DFT results

ωB97X-D3(BJ) run on transition state of the gas-phase protolysis Ir(MeCp)(chd) + N2H4 → Ir(NH2NH)(chd) + MeCpH, singlet path; MeCpH: 1-methylcyclopentadiene, chd: 1,3-cyclohexadiene finished: imaginary frequency ν‡ (absolute value) = 1527 cm^-1, Hirshfeld group charge Q of the atoms originating from the first reactant = -0.22 e
ωB97X-D3(BJ) run on the transition state of the gas-phase addition MoO2Cl2 + HCHO → Mo(HCOO)(OH)Cl2, singlet path, step 2 of 2 finished: imaginary frequency ν‡ (absolute value) = 1693 cm^-1, length of the additional Mo-C bond between the two reactants = 2.37 Å, MBO of the extra Mo–C bond between the two reactants = 0.20, length of the additional Mo-O bond between the two reactants = 1.98 Å, MBO of the extra Mo–O bond between the two reactants = 0.87, Hirshfeld group charge Q of the atoms originating from the first reactant = 0.00 e
ωB97X-D3(BJ) run on first-order saddle point on the gas-phase protolysis pathway from TiBr4 + HCl to TiBr3Cl + HBr, singlet reaction channel finished: imaginary frequency ν‡ (absolute value) = 479 cm^-1, Hirshfeld group charge Q of the atoms originating from the first reactant = -0.04 e
ωB97X-D3(BJ) run on the transition state of the gas-phase protolysis WCl5 + (CH3)2NNH2 → W(CH3N(CH3)NH)Cl4 + HCl, doublet path finished: imaginary frequency ν‡ (absolute value) = 890 cm^-1, Hirshfeld group charge Q of the atoms originating from the first reactant = -0.34 e, sum of atomic spin populations over the first reactant = 0.97
ωB97X-D3(BJ) run on the transition state of the gas-phase ligand exchange NiCp2 + Al(CH3)3 → Ni(CH3)Cp + Al(CH3)2Cp, triplet path, step 1 of 2 finished: imaginary frequency ν‡ (absolute value) = 108 cm^-1, Hirshfeld group charge Q of the atoms originating from the first reactant = 0.23 e, sum of atomic spin populations over the first reactant = 1.97
ωB97X-D3(BJ) run on the transition state of the gas-phase reaction MoCl5 + Si(OH)(OSiH3)3 → Mo(OSi(OSiH3)3)Cl4 + HCl, doublet path; second reactant: a molecular model of a lone silanol; surface modeled: silica finished: imaginary frequency ν‡ (absolute value) = 973 cm^-1, Hirshfeld group charge Q of the atoms originating from the first reactant = 0.08 e, sum of atomic spin populations over the first reactant = 0.99
ωB97X-D3(BJ) run on transition state for the oxidative addition reaction IrCl(CO)3 + H2 → IrH2Cl(CO)3 in the gas phase, singlet reaction channel finished: imaginary frequency ν‡ (absolute value) = 217 cm^-1, Hirshfeld group charge Q of the atoms originating from the first reactant = -0.07 e
ωB97X-D3(BJ) run on transition state for the gas-phase ligand-exchange reaction BBr3 + SiH2Cl2 → BBr2Cl + SiH2BrCl, singlet reaction channel finished: imaginary frequency ν‡ (absolute value) = 146 cm^-1, Hirshfeld group charge Q of the atoms originating from the first reactant = -0.13 e
ωB97X-D3(BJ) run on transition state of the gas-phase abstraction Rh(acac)3 + H → Rh(CH3C(O)CHC(CH2)O)(acac)2 + H2, doublet path; acac: acetylacetonate finished: imaginary frequency ν‡ (absolute value) = 1483 cm^-1, Hirshfeld group charge Q of the atoms originating from the first reactant = 0.01 e, sum of atomic spin populations over the first reactant = 0.55
ωB97X-D3(BJ) run on first-order saddle point on the gas-phase protolysis pathway from Zn(CH3)2 + HCOOH to Zn(HCOO)(CH3) + CH4, singlet reaction channel finished: imaginary frequency ν‡ (absolute value) = 1179 cm^-1, Hirshfeld group charge Q of the atoms originating from the first reactant = 0.12 e
ωB97X-D3(BJ) run on transition state of the gas-phase reaction MoOF4 + Si(NH2)(OSiH3)3 → Mo(NHSi(OSiH3)3)(OH)F4, singlet path; second reactant: a molecular model of an amino group on oxide; surface modeled: silicon oxynitride finished: imaginary frequency ν‡ (absolute value) = 1306 cm^-1, Hirshfeld group charge Q of the atoms originating from the first reactant = 0.03 e
ωB97X-D3(BJ) run on transition state for the oxidative addition reaction Ru(C6H6) + CH3OH → RuH(C6H6)(CH3O) in the gas phase, triplet pathway finished: imaginary frequency ν‡ (absolute value) = 1276 cm^-1, Hirshfeld group charge Q of the atoms originating from the first reactant = 0.16 e, sum of atomic spin populations over the first reactant = 1.65
ωB97X-D3(BJ) run on the transition state of the gas-phase addition MoO2F2 + N2H4 → MoO(NH2NH)(OH)F2, singlet path finished: imaginary frequency ν‡ (absolute value) = 1486 cm^-1, Hirshfeld group charge Q of the atoms originating from the first reactant = -0.18 e
ωB97X-D3(BJ) run on transition state for the gas-phase ligand-exchange reaction MoCl5 + Si2H6 → MoHCl4 + SiH3SiH2Cl, on the S = 1/2 spin surface finished: imaginary frequency ν‡ (absolute value) = 136 cm^-1, length of the additional Mo-Si bond between the two reactants = 3.07 Å, MBO of the extra Mo–Si bond between the two reactants = 0.26, Hirshfeld group charge Q of the atoms originating from the first reactant = -0.01 e, sum of atomic spin populations over the first reactant = 1.01
ωB97X-D3(BJ) run on transition state of the gas-phase ligand exchange Ir(acac)(CO)2 + SiCl4 → IrCl(CO)2 + SiCl3OC(CH3)(CHC(CH3)(O)), singlet path, step 2 of 2; acac: acetylacetonate finished: imaginary frequency ν‡ (absolute value) = 72 cm^-1, length of the additional Ir-Cl bond between the two reactants = 2.75 Å, MBO of the extra Ir–Cl bond between the two reactants = 0.24, Hirshfeld group charge Q of the atoms originating from the first reactant = 0.30 e
ωB97X-D3(BJ) run on transition state of the gas-phase protolysis Co(acac)2 + HCl → Co(acac)Cl + Hacac, quartet path; Hacac: acetylacetone (enol), acac: acetylacetonate finished: imaginary frequency ν‡ (absolute value) = 268 cm^-1, Hirshfeld group charge Q of the atoms originating from the first reactant = 0.04 e, sum of atomic spin populations over the first reactant = 2.96